Calculated properties

gaseous PtF6, name: platinum hexafluoride; PBE0-D3(BJ)//ωB97X-D3(BJ) (remark: the singlet is spin-contaminated, so the true gap is probably about twice this); electronic energy of the singlet relative to the triplet 0.17 eV
gaseous Mo(O)Me⁺, triplet, cation of: methyloxomolybdenum; PBE0-D3(BJ)//ωB97X-D3(BJ) (remark: the singlet is spin-contaminated, so the true gap is probably about twice this); electronic energy of the singlet relative to the triplet 0.31 eV
gaseous Ir(C5Me5), name: (pentamethylcyclopentadienyl)iridium; PBE0-D3(BJ)//ωB97X-D3(BJ) (remark: a ground state's spin is unsure); electronic energy of the singlet relative to the triplet 0.12 eV
gaseous ReO(NH2), name: amidooxorhenium; PBE0-D3(BJ)//ωB97X-D3(BJ) (remark: the singlet is spin-contaminated, so the true gap is probably about twice this); electronic energy of the singlet relative to the triplet 0.31 eV
gaseous Ir(O2CH)2⁺, triplet, cation of: bis(formato)iridium; B2GP-PLYP-D3(BJ)//ωB97X-D3(BJ) (remark: the singlet is spin-contaminated, so the true gap is probably about twice this); electronic energy of the singlet relative to the triplet 0.28 eV
gaseous Sn(NEtMe)⁻, triplet, anion of: (ethylmethylamido)tin; PBE0-D3(BJ)//ωB97X-D3(BJ) (remark: the singlet is spin-contaminated, so the true gap is probably about twice this); electronic energy of the singlet relative to the triplet 0.17 eV
gaseous MoCl3Br2⁻, triplet, anion of: dibromotrichloromolybdenum; r2SCAN-D4//ωB97X-D3(BJ) (remark: the singlet is spin-contaminated, so the true gap is probably about twice this); electronic energy of the singlet relative to the triplet 0.48 eV
gaseous MoO(OH)⁻, triplet, anion of: hydroxooxomolybdenum; ωB97M-V//ωB97X-D3(BJ) (remark: the singlet is spin-contaminated, so the true gap is probably about twice this); electronic energy of the singlet relative to the triplet 0.39 eV
gaseous WCl3(NH2), name: amidotrichlorotungsten; r2SCAN-D4//ωB97X-D3(BJ) (remark: the singlet is spin-contaminated, so the true gap is probably about twice this); electronic energy of the singlet relative to the triplet 0.26 eV
gaseous Te(vinyl)⁺, triplet, cation of: vinyltellurium; r2SCAN-D4//ωB97X-D3(BJ) (remark: the singlet is spin-contaminated, so the true gap is probably about twice this); electronic energy of the singlet relative to the triplet 0.27 eV
gaseous MoOCl(NEtMe), name: chloro(ethylmethylamido)oxomolybdenum; PBE0-D3(BJ)//ωB97X-D3(BJ) (remark: the singlet is spin-contaminated, so the true gap may differ much; a ground state's spin is unsure); electronic energy of the singlet relative to the triplet 0.15 eV
gaseous CF3OO⁺, triplet, in loosely held pieces, cation of: trifluoromethylperoxyl radical; B2GP-PLYP-D3(BJ)//ωB97X-D3(BJ) (remark: the singlet is spin-contaminated, so the true gap is probably about twice this); electronic energy of the singlet relative to the triplet 0.48 eV
gaseous TaEtCl2, name: dichloro(ethyl)tantalum; PBE0-D3(BJ)//ωB97X-D3(BJ) (remark: the singlet is spin-contaminated, so the true gap may differ much; a ground state's spin is unsure); electronic energy of the singlet relative to the triplet 0.10 eV
gaseous CrCl3⁺, triplet, cation of: chromium trichloride; PBE0-D3(BJ)//ωB97X-D3(BJ) (remark: the singlet is spin-contaminated, so the true gap is probably about twice this); electronic energy of the singlet relative to the triplet 0.47 eV
gaseous WCl5(PMe3)⁻, triplet, anion of: pentachloro(trimethylphosphine)tungsten; B2GP-PLYP-D3(BJ)//ωB97X-D3(BJ) (remark: the singlet is spin-contaminated, so the true gap is probably about twice this); electronic energy of the singlet relative to the triplet 0.30 eV
gaseous Ni(allyl)⁻, triplet, anion of: (allyl)nickel; r2SCAN-D4//ωB97X-D3(BJ) (remark: the singlet is spin-contaminated, so the true gap is probably about twice this); electronic energy of the singlet relative to the triplet 0.22 eV
gaseous IrH2F2⁺, triplet, rearranged, cation of: difluorodihydridoiridium; PBE0-D3(BJ)//ωB97X-D3(BJ) (remark: the singlet is spin-contaminated, so the true gap is probably about twice this); electronic energy of the singlet relative to the triplet 0.28 eV
gaseous RhMeCl⁺, triplet, cation of: chloro(methyl)rhodium; ωB97M-V//ωB97X-D3(BJ) (remark: the singlet is spin-contaminated, so the true gap is probably about twice this); electronic energy of the singlet relative to the triplet 0.26 eV
gaseous TiClBr2⁻, triplet, anion of: dibromochlorotitanium; PBE0-D3(BJ)//ωB97X-D3(BJ) (remark: the singlet is spin-contaminated, so the true gap is probably about twice this); electronic energy of the singlet relative to the triplet 0.32 eV
gaseous Ta(SH)2⁻, triplet, anion of: bis(sulfanyl)tantalum; PBE0-D3(BJ)//ωB97X-D3(BJ) (remark: the singlet is spin-contaminated, so the true gap is probably about twice this; a ground state's spin is unsure); electronic energy of the singlet relative to the triplet 0.19 eV
gaseous RhOF, name: fluorooxorhodium; r2SCAN-D4//ωB97X-D3(BJ) (remark: the singlet is spin-contaminated, so the true gap is probably about twice this); electronic energy of the singlet relative to the triplet 0.00 eV
gaseous TaCl4⁻, triplet, anion of: tantalum tetrachloride; B2GP-PLYP-D3(BJ)//ωB97X-D3(BJ) (remark: the singlet is spin-contaminated, so the true gap may differ much; a ground state's spin is unsure); electronic energy of the singlet relative to the triplet 0.03 eV
gaseous Sc(MeCp), name: (methylcyclopentadienyl)scandium; r2SCAN-D4//ωB97X-D3(BJ) (remark: the singlet is spin-contaminated, so the true gap is probably about twice this); electronic energy of the singlet relative to the triplet 0.19 eV
gaseous MoMe3⁺, triplet, cation of: trimethylmolybdenum; r2SCAN-D4//ωB97X-D3(BJ) (remark: the singlet is spin-contaminated, so the true gap is probably about twice this); electronic energy of the singlet relative to the triplet 0.23 eV
gaseous SnCp⁻, triplet, rearranged, anion of: (cyclopentadienyl)tin; PBE0-D3(BJ)//ωB97X-D3(BJ) (remark: the singlet is spin-contaminated, so the true gap is probably about twice this); electronic energy of the singlet relative to the triplet 0.21 eV
gaseous TiCp2, name: bis(cyclopentadienyl)titanium; PBE0-D3(BJ)//ωB97X-D3(BJ) (remark: the singlet is spin-contaminated, so the true gap is probably about twice this); electronic energy of the singlet relative to the triplet 0.26 eV
gaseous Ru(PF3)2, name: bis(trifluorophosphine)ruthenium; ωB97M-V//ωB97X-D3(BJ) (remark: a ground state's spin is unsure); electronic energy of the singlet relative to the triplet 0.01 eV
gaseous Mo(NtBu)(NH2)⁻, triplet, anion of: amido(tert-butylimido)molybdenum; PBE0-D3(BJ)//ωB97X-D3(BJ) (remark: the singlet is spin-contaminated, so the true gap is probably about twice this); electronic energy of the singlet relative to the triplet 0.30 eV
gaseous TiCpF2⁻, triplet, anion of: (cyclopentadienyl)difluorotitanium; ωB97M-V//ωB97X-D3(BJ) (remark: the singlet is spin-contaminated, so the true gap may differ much; a ground state's spin is unsure); electronic energy of the singlet relative to the triplet 0.09 eV
gaseous TiEtCl, name: chloro(ethyl)titanium; PBE0-D3(BJ)//ωB97X-D3(BJ) (remark: the singlet is spin-contaminated, so the true gap is probably about twice this); electronic energy of the singlet relative to the triplet 0.37 eV
gaseous PtI3⁺, triplet, rearranged, cation of: platinum triiodide; r2SCAN-D4//ωB97X-D3(BJ) (remark: the singlet is spin-contaminated, so the true gap is probably about twice this; a ground state's spin is unsure); electronic energy of the singlet relative to the triplet 0.04 eV
gaseous IrCp, name: (cyclopentadienyl)iridium; PBE0-D3(BJ)//ωB97X-D3(BJ) (remark: the singlet is spin-contaminated, so the true gap is probably about twice this); electronic energy of the singlet relative to the triplet 0.31 eV